Simulation summary

1. amorphous Ga2O3, Ga atom (neighbours O at 1.81, 1.86, 1.88 and 1.96 Å; nearest metal Ga at 3.17 Å; 2.65 Å from the defect) at interstitial H (charge +1; as a hydroxyl; nearest metals Ga at 2.3 Å, Ga at 2.6 Å, Ga at 2.7 Å, Ga at 2.8 Å and Ga at 2.9 Å): r2SCAN (remark: not checked against measurements; a learned potential made the glass; includes a lasting rearrangement of the glass; without the cell's charged background, about 0.2 eV higher per unit of positive charge; with the core hole its sign may differ) Ga 1s BE shift (initial state only) vs. mean Ga BE of the defect-free film 0.71 eV, ΔEB(Ga 1s, initial state) with respect to the same site in the defect-free cell 0.50 eV
2. coherent epitaxial Al film on Ti(0001): rev-vdW-DF2 (remark: the same calculation in r2SCAN+rVV10 missed its lab check on wetting; the slab's magnetism may be an artefact) incremental formation energy per atom of layer 1 vs. unstrained bulk metal (negative values indicate wetting) -0.79 eV, ΔE per atom for adding monolayer 2 from unstrained bulk metal -0.05 eV, ΔE per atom for adding monolayer 3 from unstrained bulk metal 0.03 eV, Δγ for the first monolayer, bulk-metal reference -1.72 J/m^2, Eb(1 ML) = (E_slab + N E_atom − EML/slab)/N 4.14 eV, ΔE_bury per atom (first ML beneath one substrate layer) 0.32 eV
3. amorphous Si3N4 with 4.3 NH2 and 4.3 NH per 100 Å² of surface, tetraisopropoxohafnium adsorbed on a full inhibitor layer of acetic acid (bound by AcOH + NH2* → C2H3O2* + NH3; 4.3 per nm²), less one molecule per cell,, 1.16 nm² supercell: transition-state theory on rev-vdW-DF2//r²SCAN+rVV10 (remark: not checked against measurements; crowded by its periodic images; one patch of a glass that a learned potential made; the slab has a lower form; with estimated vibrations) Arrhenius activation energy of molecular desorption at 250 °C 1.10 eV, log10 k_des (k_des in s⁻¹) for desorption of the intact molecule at 150 °C 10.2, log10 k_des (k_des in s⁻¹) for desorption of the intact molecule at 250 °C 12.7
4. polar orthorhombic (Pca21) HfO2 with Mg on 3.12% of the cation sites and compensating vacancies on 1.56% of the O sites, stress-free, one quasi-random Hf31MgO63 cell, uniform polarization reversal with oxygen crossing the cation planes, through Pbcm: r2SCAN (remark: not checked against measurements) barrier height for polarization switching 171.7 meV per formula unit, energy difference between the reversed and initial states at fixed dopant positions 0.0 meV per formula unit, switched charge density along c divided by two (Ps) 68.0 μC/cm2
5. interstitial H in amorphous In-Zn oxide (In:Zn = 1:3), charge -1, with H bonded to Zn at 1.67 Å, Zn at 1.71 Å, and 2.44 Å from the nearest O: r2SCAN (remark: a learned potential made the glass; this method's wavenumbers just missed their lab check) wavenumber of the stiffest harmonic H mode 1434 cm^-1, net Bader charge of H -0.41 e
6. α-cristobalite SiO2(101) with a single-silanol density of 4.9 nm⁻², band of the Hf-O stretch of OH bonded to Hf (mixed with the motion of the slab's own bonds; the highest in wavenumber of 3 such; one mode per cell) at the reacting site before the step Hf-O-H* + ZrCl4 → Hf-O-ZrCl3* + HCl (earlier: HfCl4 binds at O-H and loses Cl as HCl, then H2O replaces the grafted group's Cl with OH, releasing HCl (three times)), cell area 1.6 nm²: PBEsol (remark: not checked against measurements; less sure, as it couples to atoms that were held) per-cell infrared absorption intensity for light polarized normal to the surface 79 km/mol
7. the second transition state in the aqueous cleavage of the Si-O bond of Si(OH)F2-OSiH3 (a cluster model of SiO2) by H2SO4, 3 further explicit waters, etchant at 1 mol/L, its parts already together, associative path; at this point: H transfer: B3LYP-D4/C-PCM Si–O distance to the leaving group 1.796 Å, magnitude of the imaginary wavenumber 512 cm^-1
8. wurtzite AlN alloyed with Zn and V at 4.17% and 2.08% of the cation sites, respectively, relaxed lattice parameters and positions (zero stress), one Al45Zn2VN48 SQS, no configurational averaging: LDA (remark: the same calculation in r2SCAN+rVV10 missed its lab check) piezoelectric coupling coefficient kt^2 7.7 %
9. gaseous RuF3(NH2)⁻, anion of: amidotrifluororuthenium: ωB97M-V//ωB97X-D3(BJ) ground-state spin multiplicity (2S + 1) 4
10. hydroxylated monoclinic ZrO2 (-111) surface with a bridging OH density of 4.5 nm⁻², reaction C3H9OSi* + H2O → C3H10OSi + OH* at a full inhibitor layer of (dimethylamino)trimethylsilane (bound by SiMe3(NMe2) + H* → SiC3H9* + C2H7N; 3.0 per nm²), supercell area 1.33 nm², p_gas = 10 Pa: transition-state theory on ωB97M-V//r²SCAN+rVV10 (remark: r2SCAN+rVV10 missed its lab check on layers' densities and losses; a higher saddle may lie on the way) log10 of the site-normalized net reaction rate in s⁻¹ at 150 °C, with competing channels neglected -2.8, log10 of the site-normalized net reaction rate in s⁻¹ at 250 °C, with competing channels neglected -1.2, log10 of the site-normalized net reaction rate in s⁻¹ at 350 °C, with competing channels neglected -0.8, log10 of the site-normalized net reaction rate in s⁻¹ at 450 °C, with competing channels neglected -0.6
11. N2O adsorbed on Ru(0001), with a quarter layer of O in hcp hollows (2×2), coverage 0.99 per nm², intact: r²SCAN+rVV10 (remark: at best metastable, as a reacted form is lower in r2SCAN+rVV10) distortion energy of the surface on adsorption 0.04 eV, deformation energy of the adsorbate 0.00 eV, interaction energy of adsorbate and substrate frozen in their adsorbed geometries -0.91 eV, nonlocal correlation contribution to the adsorption energy (dispersion) -0.21 eV, adsorption ΔZPE 0.02 eV, maximum adsorbate vibrational wavenumber (harmonic approximation) 2380 cm^-1
12. vapor-phase conversion of SiF4 and SiH2Cl2 into SiClF3 and SiH2ClF by exchange of ligands: CCSD(T)//ωB97X-D3(BJ) (remark: not checked against measurements) Δ‡H at 298 K (singlet PES, referenced to separated reactants) 167.6 kJ/mol